Computed values

compound; symmetry; case; method; remark; surface energy [J/m²]
Co3PtGa5; R3m, rhombohedral; (0001) facet; r²SCAN; -; 1.31
LiYH4; I4_1/a, tetragonal; (112) facet; r²SCAN; -; 0.65
Ir3AlGe3; P4_12_12, tetragonal; (110) facet; r²SCAN; -; 1.72
BeZnSnGeAs4; I-4; (103) surface; r²SCAN; may be polar; 0.90
HgAsP; I2_12_12_1, orthorhombic; (121) facet; r²SCAN; -; 0.37
Mn3Ta2O8; I4_1/a, tetragonal; (211) facet; r²SCAN; perhaps lowered by a distortion; 0.96
Bi8Zr3Ti5O28; P1; (112) surface; r²SCAN; -; 0.88
GaNb3S6; P6_322, hexagonal; (0001) facet; r²SCAN; -; 0.12
YSbO4; C2/c; (010) surface; r²SCAN; -; 0.96
CaY4BiSe4; I4/m; (310) surface; r2SCAN+rVV10; -; 0.66
Hf4InGaC2; P-6m2, hexagonal; (0001) facet; PBEsol; -; 1.82
Cs2Au; I4/mmm, tetragonal; (001) facet; r2SCAN+rVV10; -; 0.16
ReAlSi; P4/nmm, tetragonal; (001) facet; r²SCAN; -; 2.24
BeSiSb2; I-42d, tetragonal; (110) facet; r2SCAN+rVV10; -; 0.96
GaAl2F7; Pmc2_1, orthorhombic; (100) facet; r²SCAN; -; 0.43
IrBO3; P6_3/m, hexagonal; (11-22) facet; r²SCAN; -; 1.50